{"compound": "MgV4S8", "space_group": "R-3m", "method": "DFT-r2SCAN", "mean Bader charge (Mg) [e]": 1.71, "mean Bader charge (V) [e]": 1.57, "mean Bader charge (S) [e]": -1.00}
{"compound": "Al1 Ca2 Pt4 Zn3", "space_group": "P-4m2", "method": "DFT-r2SCAN", "mean interband ε2 from 800 to 2500 nm": 41}
{"compound": "MoSb4O12", "space_group": "I4/mmm", "method": "r2SCAN+U", "Curie Weiss temperature [K]": -19}
{"compound": "Ag14 Mg1 Sn1", "space_group": "P4/mmm", "method": "DFT-r2SCAN", "resistivity times mean free path along worst axis [×10⁻¹⁶ Ω m²]": 13.0}
{"compound": "NiHf2N2", "space_group": "I4/mmm", "method": "DFT-r2SCAN", "remark": "metallic, and in good metals electrons carry most of the heat", "bulk over shear modulus": 1.69, "longitudinal sound speed [km/s]": 6.05, "transverse sound speed [km/s]": 3.48, "mean sound speed [km/s]": 3.86, "Debye temperature [K]": 507, "minimum lattice thermal conductivity [W/(m K)]": 1.4}
{"compound": "F6 Hg3 O2 Zr1", "space_group": "P-3m1", "method": "r2SCAN+rVV10", "calculated band gap [eV]": 2.47}
{"compound": "Co1 O5 Ra1 Sr2", "space_group": "I4/mcm", "method": "r2SCAN+U", "electrons per atom (filled shells, Co 3d)": 6.7, "band centre from the valence band top (filled shells, Co 3d) [eV]": -5.97, "electrons per atom (filled shells, O 2p)": 5.2, "band centre from the valence band top (filled shells, O 2p) [eV]": -2.58}
{"compound": "P2 S1 Se3 Sn6", "space_group": "C2/m", "method": "r2SCAN+rVV10", "remark": "metallic, and in good metals electrons carry most of the heat", "bulk over shear modulus": 2.20, "longitudinal sound speed [km/s]": 4.15, "transverse sound speed [km/s]": 2.21, "mean sound speed [km/s]": 2.47, "Debye temperature [K]": 254, "minimum lattice thermal conductivity [W/(m K)]": 0.57}
{"compound": "F5 Mn1 Rb2", "space_group": "P4/mmm", "method": "r2SCAN+U", "mean Bader charge (Rb) [e]": 0.92, "mean Bader charge (Mn) [e]": 2.01, "mean Bader charge (F) [e]": -0.77}
{"compound": "Bi1 In1 Mg2", "space_group": "P4/mmm", "method": "r2SCAN+rVV10", "volume [Å³ per atom]": 24.6}
{"compound": "Fe6 Pt1 Rh5", "space_group": "P2/m", "method": "DFT-r2SCAN", "mean Bader charge (Fe) [e]": 0.70, "mean Bader charge (Rh) [e]": -0.63, "mean Bader charge (Pt) [e]": -1.05}
{"compound": "Ag1 Bi1 Mg3", "space_group": "P21/m", "method": "DFT-r2SCAN", "absorption of a small sphere in water (400 to 700 nm) [μm²/μm³]": 13, "absorption of a small sphere in water (700 to 1350 nm) [μm²/μm³]": 4.7}